Sb1 Te2 (R-3m, No. 166) by r²SCAN+D4 => ΔE_f 0.0 eV per atom
VCrSnSb (P3m1) by DFT-r2SCAN => ΔE_f 0.0 eV per atom